formula	system	functional	remark	quadrupole coupling C_Q of ⁷¹Ga [MHz]	field-gradient asymmetry η
amorphous InGaZnO4 (cooled at 270 K/ps)	Ga atom (bonded to 4 O; 2.75 Å from the defect) at interstitial H (charge -1; as H on metal; nearest metals Zn at 1.7 Å, In at 1.9 Å, Zn at 2.6 Å, Ga at 2.8 Å and Ga at 3.0 Å)	DFT (r2SCAN)	such values missed their lab check; a learned potential made the glass; usually not the lowest form at this charge	13.7	0.79
am-Ga₂O₃	Ga atom (bonded to 5 O at 1.91 to 1.93 Å), defect-free quenched configuration #2	DFT (r2SCAN)	such values missed their lab check; a learned potential made the glass	14.8	0.80